Simulation summary

1. fergusonite lutetium niobate in C2/c, No. 15, P substituting for O (PO) (4-fold site), doped with 3.12% phosphorus: AM05 net spin moment of the cell 1 μB, largest spin moment on one atom 0.468 μB